DFT results

At the MACE-MPA-0 (machine-learned potential) level, α-Ta2C in P-3m1 (+1.2% shear strain between [11-20] and [1-100]) shows a softest optical mode frequency at q = 0 (negative if unstable) of 112.6 cm-1.
According to GGA-PBEsol, orthorhombic potassium sodium phosphide KNa2P in Pmmn (under biaxial strain of +0.75% in the (001) plane) has a softest optical mode frequency at q = 0 (negative if unstable) of 48.46 cm-1.
According to HSE, inverse Heusler GaNiCo2 has a softest optical mode frequency at q = 0 (negative if unstable) of 105.8 cm-1.
According to MACE-MPA-0 (machine-learned potential), trigonal Ta2K3PO9 in P-3m1 has a softest optical mode frequency at q = 0 (negative if unstable) of 118.9 cm-1.
At the rev-vdW-DF2 level, tetragonal Ti-Sn compound Ti2Sn in I4/mmm shows a softest optical mode frequency at q = 0 (negative if unstable) of 176.4 cm-1.
According to HSE, In3SbTe2 in Immm (at 2 GPa) has a softest optical mode frequency at q = 0 (negative if unstable) of 46.81 cm-1.
According to GGA-PBEsol, hexagonal GaV4C2As in P-6m2 has a softest optical mode frequency at q = 0 (negative if unstable) of 108.9 cm-1, a phonon-limited in-plane resistivity ρab at room temperature of 21.03 micro-ohm cm, a ρc (phonon-limited, 300 K) of 79.94 micro-ohm cm, an electron-phonon coupling strength λ of 0.369 and a conduction-electron mean free path at room temperature of 5.231 nm.
According to r²SCAN, rhombohedral zirconium niobium carbide ZrNb3C3 in R3m has a softest optical mode frequency at q = 0 (negative if unstable) of 61.73 cm-1.
According to HSEsol, CsCl-type RhMn (under biaxial strain of +0.8% in the (110) plane) has a softest optical mode frequency at q = 0 (negative if unstable) of 227.2 cm-1.
According to r²SCAN, antifluorite dimagnesium carbide (+2.25% biaxial (110) strain at constant perpendicular cell length) has a softest optical mode frequency at q = 0 (negative if unstable) of 351.9 cm-1, a mean high-frequency relative permittivity of 8.116 and an orientationally averaged refractive index in the long-wavelength limit of 2.849.
According to GGA-PBEsol, Ba2AuIn3 in Cm (at 4 GPa) has a softest optical mode frequency at q = 0 (negative if unstable) of 53.38 cm-1.
According to GGA-PBEsol, orthorhombic Nb-Mo-Ru compound Nb3MoRu2 in Cmmm (under biaxial strain of +1.5% in the (001) plane) has a softest optical mode frequency at q = 0 (negative if unstable) of 114.8 cm-1.